Computed values

Q: What does r2SCAN meta-GGA give for Hf2MnRu in Fm-3m?
A: The first-neighbor distance r(Hf–Mn) is 2.79 Å and the first-neighbor distance r(Hf–Ru) is 2.79 Å.